Simulation summary

- Ruddlesden–Popper Ti<sub>2</sub>Nd<sub>2</sub>O<sub>5</sub>S<sub>2</sub>, N<sub>S</sub> center, at the chemical potential limit most favorable to the defect: r2SCAN with HSE06 band edges (remark: further charges may be stable) formation energy with Fermi level in mid gap 2.53 eV
- monoclinic ZnBa<sub>2</sub>O<sub>3</sub> [#15], Cr<sub>Zn</sub> center, at the chemical potential limit most favorable to the defect: r2SCAN with HSE06 band edges formation energy with Fermi level in mid gap 0.11 eV
- zinc blende SiGe, As<sub>Si</sub>-Sn<sub>Ge</sub> complex, atomically ordered alloy: HSE (remark: As_Si–Sn_Ge(+1) can rearrange into a lower defect; shallow levels aren't counted) only stable charge 1 e
- triclinic C<sub>10</sub>H<sub>8</sub>ClMnN<sub>3</sub>O<sub>2</sub> [#2], (1 0 0)-oriented surface, 2 H termination above H, from the bulk band edges: HSE electron affinity 2.18 eV
- Sr3Ta4O12 [Im-3], (310) surface, ending in SrTa2O2 over 2 O and, on the other side, ending in 2 O over 2 O and Sr2Ta2O2: r²SCAN mean surface energy 1.28 J/m², mean tensile surface stress averaged over directions 2.3 N/m
- delta-gallium selenide [#186]: r2SCAN+rVV10 energy above hull 0.0 meV/atom, cohesive energy 3.54 eV/atom, density 5.03 g/cm³ [lab value: GaSe (phase not stated): density = 5.03 g/cm³ (298 K)]
- tetragonal GaMnNi<sub>2</sub> [#139], (1 0 1)-oriented surface, Mn termination above Ni: r²SCAN work function 3.77 eV
- ZrS2 [P63mc], Al on Zr's site, in the growth that favours it most: r2SCAN+rVV10 with HSE06 band edges (remark: further charges may be stable) formation energy with Fermi level in mid gap 1.08 eV
- hexagonal AlMn<sub>2</sub>C [#194], (10-11)-oriented surface, Al termination above Mn and C: r²SCAN work function 4.44 eV
- CaBi2 [Cmcm], (021) surface, ending in Bi over Bi and Ca: r2SCAN+rVV10 tensile surface stress averaged over directions 1.0 N/m
- orthorhombic Cu<sub>2</sub>AgPS<sub>4</sub> [#31], F<sub>S</sub> center, Wyckoff position 4b at (0.22, 0.66, 0.63), most favourable chemical potential limit for the defect: r2SCAN with HSE06 band edges formation energy with Fermi level at valence band top (charge +1) 0.29 eV, formation energy with Fermi level at valence band top (charge -1) 2.80 eV
- monoclinic ScSr<sub>2</sub>SbO<sub>6</sub> [#14], Sb<sub>Sc</sub> center: r2SCAN with HSE06 band edges (remark: further charges may be stable) transition level above valence band (+2/0) 3.40 eV, transition level below conduction band (+2/0) 2.30 eV
- YCuZnAs2 [P3m1], (10-12)-oriented surface, As-terminated, with YCu beneath, from the bulk band edges: HSE ionization potential 4.08 eV
- orthorhombic SnFeAg<sub>2</sub>Se<sub>4</sub> [#31], (1 1 0)-oriented surface, FeSe termination above Se, from the bulk band edges: HSE ionization potential 5.69 eV
- monoclinic Sn<sub>2</sub>GeF<sub>8</sub> [#12], (0 0 1)-oriented surface, Sn termination above F, from the bulk band edges: r2SCAN+rVV10 electron affinity 2.51 eV
- rhombohedral Mg<sub>2</sub>P<sub>2</sub>Se<sub>6</sub> [#148], Br<sub>Se</sub> center: r2SCAN+rVV10 with HSE06 band edges unpaired electrons (charge +1) 0.00, unpaired electrons (charge 0) 1, unpaired electrons (charge -1) 0.00
- orthorhombic PdP<sub>2</sub>O<sub>6</sub> [#53], (0 1 0)-oriented surface, half a layer of Pd termination above 2 O, from the bulk band edges: HSE ionization potential 8.35 eV
- cubic Sc2O3 [Ia-3], Si on Sc's site next to Zr on Sc's site: PBE0 transition level above valence band (+2/+1) 5.14 eV, transition level above valence band (+1/0) 5.14 eV, transition level above valence band (0/-1) 5.73 eV, transition level above valence band (-1/-2) 5.81 eV
- spinel Al<sub>5</sub>CuS<sub>8</sub>, (1 0 0)-oriented surface, half a layer of Cu termination above 2 S, from the bulk band edges: r²SCAN ionization potential 5.45 eV
- monoclinic Cr<sub>4</sub>BiRbO<sub>14</sub> [#14], Va<sub>Bi</sub> center: r2SCAN with HSE06 band edges transition level above valence band (+3/+1) 0.71 eV, transition level below conduction band (+3/+1) 2.71 eV, transition level above valence band (+1/-1) 1.49 eV, transition level below conduction band (+1/-1) 1.94 eV, transition level above valence band (-1/-3) 1.59 eV, transition level below conduction band (-1/-3) 1.83 eV
- NiAl3 [Pnma], (100) surface, ending in Al over Ni: r²SCAN tensile surface stress averaged over directions 0.8 N/m
- triclinic SnCsSe<sub>3</sub> [#2], F<sub>Se</sub> center, 2i site at (0.34, 0.21, 0.95), under the growth conditions most favorable for the defect: r2SCAN+rVV10 with HSE06 band edges (remark: further charges may be stable) formation energy with Fermi level in mid gap 0.71 eV
- MgGeP2 [I-42d], P on Ge's site, in the growth that favours it most: r2SCAN with HSE06 band edges formation energy with Fermi level in mid gap 0.95 eV
- monoclinic Si<sub>2</sub>Se<sub>3</sub>S [#8], F<sub>S</sub> center, at the chemical potential limit most favorable to the defect: r2SCAN+rVV10 with HSE06 band edges formation energy with Fermi level in mid gap 1.71 eV